Formula, Space group, System, Functional, Remark, Result
Zn4ZrP2As2, P4/mmm, -, r²SCAN, -, density of states within about 0.4 eV of the Fermi energy 0.137 states/eV per atom
V2TaNbO8, C222, -, PBEsol, doubtful, density of states within about 0.4 eV of the Fermi energy 0.509 states/eV per atom; degree of spin polarisation around E_F 88.24 %
MnPdAs, P31m, "neutral As monovacancy (VAs) (next to 3 Mn and 6 Pd), 27-atom cell", PBE, -, density of states within about 0.4 eV of the Fermi energy 0.513 states/eV per atom; degree of spin polarisation around E_F -7.44 %; M_tot per cell 35.36 μ_B; maximum local spin moment 3.923 μ_B
Hf2NbMoN4, P-6m2, "neutral Mo monovacancy (VMo), 32-atom cell", PBEsol, -, density of states within about 0.4 eV of the Fermi energy 0.393 states/eV per atom
Hf2CN, R-3m, under -0.5% of biaxial strain in the (0001) plane ({111} on the underlying cubic axes), PBE, -, density of states within about 0.4 eV of the Fermi energy 0.228 states/eV per atom
Sn2Si3C4Ge, Cm, "neutral Kr at an interstitial site (Kr_i), 30-atom cell", AM05, -, density of states within about 0.4 eV of the Fermi energy 0.122 states/eV per atom
Zr2As3P, Pm, "Hf at the Zr position (HfZr) (site 4 of 4), 12.5% Hf", r²SCAN, -, density of states within about 0.4 eV of the Fermi energy 0.149 states/eV per atom
MgAg2La, Fm-3m, -, PBEsol, -, density of states within about 0.4 eV of the Fermi energy 0.702 states/eV per atom; highest Gamma-point phonon wavenumber of the calculated cell 179.9 cm^-1
TaW5N6, P3m1, "O at the N position (ON) (site 1 of 6), 16.7% O", SCAN, -, density of states within about 0.4 eV of the Fermi energy 0.647 states/eV per atom
CaCo2As2, I4/mmm, "Ge at the As position (GeAs), 25% Ge", PBE, -, density of states within about 0.4 eV of the Fermi energy 0.681 states/eV per atom; M_tot per cell 2.164 μ_B; maximum local spin moment 0.561 μ_B
HfNbTa6Si8, Amm2, -, PBE, -, density of states within about 0.4 eV of the Fermi energy 0.431 states/eV per atom; mixing energy relative to NbTa3Si4 and HfTa3Si4 in the Pmm2 structure 1.338 meV/atom
PdPtGeSi, Pm, -, WC, -, density of states within about 0.4 eV of the Fermi energy 0.261 states/eV per atom
rock-salt LaAs, Fm-3m, "Sn at the As position (SnAs), 25% Sn", PBEsol, doubtful, density of states within about 0.4 eV of the Fermi energy 0.443 states/eV per atom
AgAl3, Cmmm, -, SCAN, -, density of states within about 0.4 eV of the Fermi energy 0.345 states/eV per atom
C15 ZrNi2, -, -, PBE, -, density of states within about 0.4 eV of the Fermi energy 1.068 states/eV per atom
LaCu2Ge2, I4/mmm, -, PBE+D3(BJ), -, density of states within about 0.4 eV of the Fermi energy 0.260 states/eV per atom
Li6PtPb2, P-62m, -, PBEsol, doubtful, density of states within about 0.4 eV of the Fermi energy 0.256 states/eV per atom
CoAuSi2, Pmn21, -, PBEsol, "doubtful: the average over energy may be far from the value at the Fermi level itself, and can even change the other way", density of states within about 0.4 eV of the Fermi energy 0.358 states/eV per atom
TaTi2Si3C6, P3m1, "N at the C position (NC) (site 5 of 6), 16.7% N", LDA (VWN), doubtful, density of states within about 0.4 eV of the Fermi energy 0.195 states/eV per atom
Ba2CaPbNb4O12, I4/mmm, -, revTPSS, -, density of states within about 0.4 eV of the Fermi energy 0.260 states/eV per atom
SnGeSi, P-3m1, -, PW91, -, density of states within about 0.4 eV of the Fermi energy 0.083 states/eV per atom
HfAgGe, I4/mmm, -, PBEsol, -, density of states within about 0.4 eV of the Fermi energy 0.280 states/eV per atom
Ge2S2TeSe, -, two-dimensional crystal, PBE, -, density of states within about 0.4 eV of the Fermi energy 0.321 states/eV per atom
anti-NiAs-type NbN, -, "C at the N position (CN), 1 in 18", PBEsol, -, density of states within about 0.4 eV of the Fermi energy 0.239 states/eV per atom
thiospinel Co3S4, -, "P at the S position (PS), 6.25% P", LDA, -, density of states within about 0.4 eV of the Fermi energy 0.674 states/eV per atom
Ca3ZnCu2O6, P2/m, "neutral H at an interstitial site (H_i), 24-atom cell", r²SCAN, doubtful, density of states within about 0.4 eV of the Fermi energy 0.148 states/eV per atom
C14 Mg2Y, -, -, rSCAN, -, density of states within about 0.4 eV of the Fermi energy 0.959 states/eV per atom
Ru2Co3AgAl6, P-3m1, "Cd at the Al position (CdAl) (next to 3 Ag, 6 Al, 4 Co and 1 Ru), 16.7% Cd", WC, -, density of states within about 0.4 eV of the Fermi energy 0.626 states/eV per atom; degree of spin polarisation around E_F -13.20 %; M_tot per cell 0.764 μ_B; maximum local spin moment 0.619 μ_B
RuO2, P42/mnm, "neutral Ru monovacancy (VRu), 24-atom cell", optB88-vdW, -, density of states within about 0.4 eV of the Fermi energy 0.534 states/eV per atom
AlB2-type MnB2, -, "neutral B self-interstitial (B_i), 24-atom cell", revTPSS, -, density of states within about 0.4 eV of the Fermi energy 0.325 states/eV per atom; degree of spin polarisation around E_F 6.98 %; M_tot per cell 0.758 μ_B; maximum local spin moment 2.376 μ_B
Ti2GaAl, Cmmm, -, PBE, -, density of states within about 0.4 eV of the Fermi energy 0.826 states/eV per atom
TiTa3Al2C2, P3m1, -, LDA, -, density of states within about 0.4 eV of the Fermi energy 0.332 states/eV per atom